Simulation summary

non-polar orthorhombic (Pbcn) HfO2 with Gd on 6.25% of the cation sites, Ti on 3.12% of the cation sites and compensating vacancies on 1.56% of the O sites, stress-free, one quasi-random Hf29Gd2TiO63 cell by HSE06 on r2SCAN+rVV10 geometries (remark: not checked against measurements; 4f levels left out) -> ΔE_HOMO relative to the polar Pca2_1 phase, aligned at the anions -0.28 eV, CBM relative to the polar Pca21 phase's CBM, anion-aligned 0.33 eV
Si–O bond cleavage in SiF3-OSi(OH)3 (SiO2 cluster model) by HF with H3PO4 in aqueous solution, 3 additional explicit water molecules, 1 M preassociated etchant, associative pathway by ωB97M-V/SMD//B3LYP-D4 (remark: this method missed its lab check) -> ΔG‡(25 °C, largest rise from reactants or any earlier minimum) 34.6 kJ mol⁻¹, log10 of the pseudo-first-order Eyring rate constant per bond in s⁻¹ at 25 °C and 1 mol/L preassociated etchant 6.7
the gas-phase dissociative ionization e⁻ + AlH3(SMe2) → AlH3 + Me2S⁺ + 2 e⁻ by r2SCAN-D4//ωB97X-D3(BJ) (remark: not checked against measurements) -> 0 K thermochemical threshold energy 9.36 eV
dissociation of adsorbed AlI3 into AlI2* and I* on Al-terminated Al3Ta(110) by rev-vdW-DF2 -> Al-I separation at the saddle point for the dissociating bond 4.80 Å, absolute value of the transition-state imaginary frequency, frozen slab 17 cm-1, net QTAIM charge on the adsorbate in the transition state -1.08 e, zero-point energy contribution to the forward activation barrier 0.00 eV
the reaction Ru(C6H6)(chd)* → Ru(C6H6)* + chd* on Ru(0001), chd: 1,3-cyclohexadiene by RPBE//rev-vdW-DF2 (remark: the path may rise further; only an estimate, as no saddle converged) -> transition-state energy relative to the gas-phase reactant 1.90 eV
NH3 on clean W(110), intact molecule, surface coverage 0.88 nm^-2 by r2SCAN+rVV10 -> net atoms-in-molecules (Bader) charge on the adsorbate 0.07 e, work function change upon adsorption -0.79 eV
monoclinic HfO2, native O interstitial (O_i), charge +1, spin 1/2, about C1 symmetry, nucleus: Hf with 8 O at 2.04 to 2.77 Å, 2.77 Å from the atom with the most spin by r2SCAN on HSE06 geometries -> spin density integrated over the atom's Voronoi cell -0.002 electrons
a-InGaZnO4 at a low density of 5.53 g/cm³, O atom (bonded to 3 In; 3.49 Å from the defect) at an O vacancy (charge 0; the missing O was bonded to 2 In and 2 Ga; nearest metals Ga at 1.7 Å, In at 1.8 Å, In at 2.4 Å, Ga at 2.5 Å and In at 3.3 Å) by HSE06 on r2SCAN geometries (remark: such values missed their lab check; a learned potential made the glass; the sign means little, as η is near 1) -> ¹⁷O quadrupolar coupling constant C_Q 5.15 MHz